Task: estimate the r2SCAN result for a free-standing 0.65 nm diameter [111] nanowire of NiAl (Pm-3m) (14 atoms per repeat, as Al7Ni7, 300 K, current along the wire) (remark: not checked against measurements).
Answer: ballistic quantum conductance at ΔE_F = -0.2 eV 4.88 G₀, ballistic quantum conductance at ΔE_F = -0.1 eV 4.98 G₀, ballistic quantum conductance at ΔE_F = +0.1 eV 5.77 G₀ and ballistic quantum conductance at ΔE_F = +0.2 eV 6.87 G₀